formula  case  method  site-projected magnetic moment of the O (atomic spheres) at 61.01 fs [μ_B]  site-projected magnetic moment of the O (atomic spheres) at 88.01 fs [μ_B]
fluorinated anatase TiO2(101), with 5.2 terminal F and 5.2 bridging F per nm²  recoil ejection of O from the surface, kick along the outward normal to the O atom, which has 3 O-Ti bonds to the surface and lies 1.99 Å below the highest atom, 1.16 nm² cell at 0 K, one trajectory after a recoil of 11.64 eV  r2SCAN molecular dynamics  1.38  1.55